Computed values

Formula & Symmetry & System & Theory & Remark & Result \\
\hline
Si3Ge2Sn & I-4m2 & -3.6% uniaxial strain along [001] & PET-MAD-S 1.6 (machine-learned potential) & without LO-TO splitting & highest Γ-point phonon frequency 465 cm^-1 \\
trigonal HfSeTe & P-3m1, No. 164 & - & r2SCAN+D3(BJ) & - & average DOS within approximately ±0.2 eV of the Fermi level 0.205 states/eV per atom \\
cubic ZrTaMo2 & Fm-3m, No. 225 & - & GGA-PBEsol & - & K0 203 GPa \\
triclinic Au2HgGeTeSSe2 & P1, No. 1 & - & HISS & doubtful: it relaxed to a cell whose proportions differ from the given one's by over 8% & calculated E_gap 1.90 eV \\